Simulation summary

DLPNO-CCSD(T)/CBS//B3LYP-D4 plus ωB97M-V/SMD solvation gives the silicon nitride wet-etch step in which H2O cleaves the Si-N bond of the model cluster SiF₃-NHSiH₃ in aqueous solution (pure water, 3 explicit water molecules added, via the associative pathway) (remark: this method missed its lab check) a Gibbs energy of the reactant complex relative to the separated reactants (25 °C) of 21.0 kJ/mol, a Gibbs energy of the first transition state relative to the separated reactants (Si-O forms, 25 °C) of 30.8 kJ/mol, a Gibbs energy of the first intermediate relative to the separated reactants (adduct, 25 °C) of 12.3 kJ/mol, a Gibbs energy of the second intermediate relative to the separated reactants (adduct, 25 °C) of 24.6 kJ/mol, a Gibbs energy of the third transition state relative to the separated reactants (H transfer, 25 °C) of 26.1 kJ/mol and a Gibbs energy of the third intermediate relative to the separated reactants (adduct, 25 °C) of -12.9 kJ/mol.
ωB97M-V/C-PCM//B3LYP-D4 predicts that the aqueous cleavage of the Si-N bond of Si(NH2)2-NH in the ring Si(NH2)2NH(SiH2NH)2 (a cluster model of silicon nitride) by OH⁻ (3 further explicit waters, etchant at 1 mol/L, associative path) (remark: this method missed its lab check) has a Gibbs energy of the reactant complex relative to the separated reactants (25 °C) of 35.9 kJ/mol, a Gibbs energy of the first transition state relative to the separated reactants (Si-O forms, 25 °C) of 63.1 kJ/mol, a Gibbs energy of the first intermediate relative to the separated reactants (adduct, 25 °C) of 38.1 kJ/mol, a Gibbs energy of the second transition state relative to the separated reactants (H transfer, 25 °C) of 53.2 kJ/mol, a Gibbs energy of the second intermediate relative to the separated reactants (adduct, 25 °C) of 20.6 kJ/mol and a Gibbs energy of the third intermediate relative to the separated reactants (adduct, 25 °C) of 82.2 kJ/mol.
DLPNO-CCSD(T)/CBS//B3LYP-D4 plus ωB97M-V/SMD solvation predicts that the aqueous oxidation of the Si-Si bond of SiH2(SiH3)-SiH3 (a cluster model of silicon) by H2O2 with NH3 (3 further explicit waters, etchant at 1 mol/L, its parts already together, multistep oxidation) (remark: this method missed its lab check) has a Gibbs energy of the reactant complex relative to the separated reactants (25 °C) of 30.2 kJ/mol, a Gibbs energy of the first transition state relative to the separated reactants (Si-O forms and H transfer, 25 °C) of 71.5 kJ/mol, a Gibbs energy of the intermediate relative to the separated reactants (adduct, 25 °C) of 65.4 kJ/mol, a Gibbs energy of the second transition state relative to the separated reactants (Si-O forms, Si-Si breaks and O-O breaks, 25 °C) of 85.4 kJ/mol and a Gibbs energy of the product complex relative to the separated reactants (25 °C) of -465.1 kJ/mol.
r2SCAN-D4/SMD//B3LYP-D4 gives the aqueous cleavage of the Si-O bond of Si(OH)-O at a corner of the cage Si4O6, whose other corners bear H (a cluster model of SiO2) by HF2⁻ (associative pathway, 3 additional explicit waters, etchant concentration 1 mol/L) (remark: this method missed its lab check) a Gibbs energy of the reactant complex relative to the separated reactants (25 °C) of 5.7 kJ/mol, a Gibbs energy of the first transition state relative to the separated reactants (Si-F forms, 25 °C) of 26.3 kJ/mol, a Gibbs energy of the intermediate relative to the separated reactants (adduct, 25 °C) of 1.2 kJ/mol, a Gibbs energy of the second transition state relative to the separated reactants (Si-O breaks, 25 °C) of 12.4 kJ/mol and a Gibbs energy of the product complex relative to the separated reactants (25 °C) of -72.8 kJ/mol.